| formula | space group | system | functional | result |
|---|---|---|---|---|
| SnGeO4 | I41md | 119Sn Mössbauer spectrum | r2SCAN meta-GGA | δIS (Sn, rel. to CaSnO₃ or SnO₂) 0.02 mm/s; ΔEQ(Sn) -0.71 mm/s; principal component of the electric field gradient at the tin site 8.27 ×10²¹ V/m²; ηQ(Sn) 0.42 |
| orthorhombic SnZn₅Y₂ | Cmcm, #63 | Mössbauer signal from 119Sn nuclei | r2SCAN meta-GGA | δIS (Sn, rel. to CaSnO₃ or SnO₂) 1.70 mm/s; ΔEQ(Sn) 0.39 mm/s; principal component of the electric field gradient at the tin site -4.73 ×10²¹ V/m²; ηQ(Sn) 0.21 |
| RbMnSn2Br8 | P-1 | 119Sn Mössbauer spectrum | r²SCAN+rVV10 | δIS (Sn, rel. to CaSnO₃ or SnO₂) 3.52 mm/s; ΔEQ(Sn) 0.50 mm/s; principal component of the electric field gradient at the tin site -5.76 ×10²¹ V/m²; ηQ(Sn) 0.55 |
| rhombohedral SnAlPd₄Mn₂ | R3̄m, #166 | Mössbauer signal from 119Sn nuclei | r2SCAN meta-GGA | δIS (Sn, rel. to CaSnO₃ or SnO₂) 1.38 mm/s; ΔEQ(Sn) 0.05 mm/s; principal component of the electric field gradient at the tin site -0.55 ×10²¹ V/m²; ηQ(Sn) 0.00 |
| tetragonal Sn₂AlNi₉ | P4/mmm, #123 | Mössbauer signal from 119Sn nuclei | r2SCAN meta-GGA | δIS (Sn, rel. to CaSnO₃ or SnO₂) 1.42 mm/s; ΔEQ(Sn) -0.14 mm/s; principal component of the electric field gradient at the tin site 1.70 ×10²¹ V/m²; ηQ(Sn) 0.00 |
| ErCuSn | P63/mmc | 119Sn Mössbauer spectrum | r2SCAN meta-GGA | δIS (Sn, rel. to CaSnO₃ or SnO₂) 1.63 mm/s; ΔEQ(Sn) -0.33 mm/s; principal component of the electric field gradient at the tin site 4.00 ×10²¹ V/m²; ηQ(Sn) 0.00 |
| hexagonal SnSc₃ | P6₃/mmc, #194 | Mössbauer signal from 119Sn nuclei | r2SCAN meta-GGA | δIS (Sn, rel. to CaSnO₃ or SnO₂) 1.56 mm/s; ΔEQ(Sn) 0.01 mm/s; principal component of the electric field gradient at the tin site -0.151 ×10²¹ V/m²; ηQ(Sn) 0.00 |
| tetragonal SnIr₄Y₅ | P4/mmm, #123 | Mössbauer signal from 119Sn nuclei | r2SCAN meta-GGA | δIS (Sn, rel. to CaSnO₃ or SnO₂) 2.10 mm/s; ΔEQ(Sn) 1.58 mm/s; principal component of the electric field gradient at the tin site -19.1 ×10²¹ V/m²; ηQ(Sn) 0.00 |
| monoclinic SnRh₂Te | P2₁/c, #14 | Mössbauer signal from 119Sn nuclei | r2SCAN meta-GGA | δIS (Sn, rel. to CaSnO₃ or SnO₂) 1.75 mm/s; ΔEQ(Sn) -1.15 mm/s; principal component of the electric field gradient at the tin site 13.0 ×10²¹ V/m²; ηQ(Sn) 0.63 |
| hexagonal Hf₄SnC₂Bi | P6̄m2, #187 | Mössbauer signal from 119Sn nuclei | r2SCAN meta-GGA | δIS (Sn, rel. to CaSnO₃ or SnO₂) 2.03 mm/s; ΔEQ(Sn) 2.35 mm/s; principal component of the electric field gradient at the tin site -28.4 ×10²¹ V/m²; ηQ(Sn) 0.00 |
| triclinic Sn₂AcRbBr₈ | P1̄, #2 | Mössbauer signal from 119Sn nuclei | r²SCAN+rVV10 | δIS (Sn, rel. to CaSnO₃ or SnO₂) 3.92 mm/s; ΔEQ(Sn) 0.94 mm/s; principal component of the electric field gradient at the tin site -11.2 ×10²¹ V/m²; ηQ(Sn) 0.14 |
| trigonal SnInSrH | P3m1, #156 | Mössbauer signal from 119Sn nuclei | r²SCAN+rVV10 | δIS (Sn, rel. to CaSnO₃ or SnO₂) 1.87 mm/s; ΔEQ(Sn) 0.83 mm/s; principal component of the electric field gradient at the tin site -10.0 ×10²¹ V/m²; ηQ(Sn) 0.00 |
| ZnSnO3 | R-3c | 119Sn Mössbauer spectrum | r2SCAN meta-GGA | δIS (Sn, rel. to CaSnO₃ or SnO₂) 0.06 mm/s; ΔEQ(Sn) 0.03 mm/s; principal component of the electric field gradient at the tin site -0.36 ×10²¹ V/m²; ηQ(Sn) 0.00 |
| Ni2HfSnO6 | R3 | 119Sn Mössbauer spectrum | r2SCAN meta-GGA | δIS (Sn, rel. to CaSnO₃ or SnO₂) 0.19 mm/s; ΔEQ(Sn) -0.22 mm/s; principal component of the electric field gradient at the tin site 2.65 ×10²¹ V/m²; ηQ(Sn) 0.00 |
| monoclinic SnY₆Si₂Te₃ | C2/m, #12 | Mössbauer signal from 119Sn nuclei | r²SCAN+rVV10 | δIS (Sn, rel. to CaSnO₃ or SnO₂) 1.93 mm/s; ΔEQ(Sn) -0.32 mm/s; principal component of the electric field gradient at the tin site 3.80 ×10²¹ V/m²; ηQ(Sn) 0.34 |
| orthorhombic SnLa₂Te₅ | Pbam, #55 | Mössbauer signal from 119Sn nuclei | r²SCAN+rVV10 | δIS (Sn, rel. to CaSnO₃ or SnO₂) 2.40 mm/s; ΔEQ(Sn) 0.02 mm/s |
| SnGe2Te3 | P-3m1 | 119Sn Mössbauer spectrum | r²SCAN+rVV10 | δIS (Sn, rel. to CaSnO₃ or SnO₂) 3.40 mm/s; ΔEQ(Sn) 0.07 mm/s; principal component of the electric field gradient at the tin site -0.85 ×10²¹ V/m²; ηQ(Sn) 0.00 |
| orthorhombic Sn₂RhBa | Cmcm, #63 | Mössbauer signal from 119Sn nuclei | r2SCAN meta-GGA | δIS (Sn, rel. to CaSnO₃ or SnO₂) 1.95 mm/s; ΔEQ(Sn) -0.74 mm/s; principal component of the electric field gradient at the tin site 8.69 ×10²¹ V/m²; ηQ(Sn) 0.43 |
| triclinic SnK₄As₂F₁₄ | P1̄, #2 | Mössbauer signal from 119Sn nuclei | r2SCAN meta-GGA | δIS (Sn, rel. to CaSnO₃ or SnO₂) -0.25 mm/s; ΔEQ(Sn) -0.19 mm/s; principal component of the electric field gradient at the tin site 2.02 ×10²¹ V/m²; ηQ(Sn) 0.83 |
| LaNiPdSnAs | P4/nmm | 119Sn Mössbauer spectrum | r2SCAN meta-GGA | δIS (Sn, rel. to CaSnO₃ or SnO₂) 1.75 mm/s; ΔEQ(Sn) -0.05 mm/s; principal component of the electric field gradient at the tin site 0.64 ×10²¹ V/m²; ηQ(Sn) 0.00 |
| Ti5Sn3S | P63/mcm | 119Sn Mössbauer spectrum | r2SCAN meta-GGA | δIS (Sn, rel. to CaSnO₃ or SnO₂) 1.72 mm/s; ΔEQ(Sn) -1.31 mm/s; principal component of the electric field gradient at the tin site 14.0 ×10²¹ V/m²; ηQ(Sn) 0.89 |
| SnTaF7 | P21/m | 119Sn Mössbauer spectrum | r2SCAN meta-GGA | δIS (Sn, rel. to CaSnO₃ or SnO₂) 4.33 mm/s; ΔEQ(Sn) 0.89 mm/s; principal component of the electric field gradient at the tin site -10.5 ×10²¹ V/m²; ηQ(Sn) 0.42 |
| triclinic SnP₁₅ | P1̄, #2 | Mössbauer signal from 119Sn nuclei | r²SCAN+rVV10 | δIS (Sn, rel. to CaSnO₃ or SnO₂) 3.43 mm/s; ΔEQ(Sn) 0.86 mm/s; principal component of the electric field gradient at the tin site -10.0 ×10²¹ V/m²; ηQ(Sn) 0.46 |
| Sr4AuSn | C2/c | 119Sn Mössbauer spectrum | r2SCAN meta-GGA | δIS (Sn, rel. to CaSnO₃ or SnO₂) 1.94 mm/s; ΔEQ(Sn) -0.71 mm/s; principal component of the electric field gradient at the tin site 8.60 ×10²¹ V/m²; ηQ(Sn) 0.02 |